Simulation summary

Task: estimate the r2SCAN result for W2N3 (space group P-62m).
Answer: net moment 0.00 μB per atom

Task: estimate the r²SCAN+U result for ordered In$_{0.5}$Ga$_{0.5}$VO$_3$ (space group Cm).
Answer: density 5.57 g/cm³ and energy above competing phases 8 meV/atom

Q: What does r2SCAN give for SnZnNa$_2$ (space group Cmcm)?
A: The density is 3.62 g/cm³, the energy above competing phases is 24 meV/atom, the cohesive energy is 1.93 eV/atom and the states at Fermi level is 0.09 per eV per atom.

Task: estimate the r2SCAN result for Hf$_3$CrN$_5$ (space group Cm).
Answer: volume 12.1 Å³ per atom

Task: estimate the r2SCAN result for Ga$_2$RuMn (space group Fm$\bar{3}$m).
Answer: energy of formation -0.28 eV per atom

Q: What does r2SCAN give for In$_2$CuGeO$_6$ (space group Pbcm)?
A: The volume is 11.5 Å³ per atom.

Q: What does r2SCAN give for CuIrTh (space group Pnma)?
A: The energy of formation is -0.65 eV per atom.

Task: estimate the r2SCAN result for the (10-11) surface of NaCaNdF6 (space group P3).
Answer: surface energy 0.74 J/m²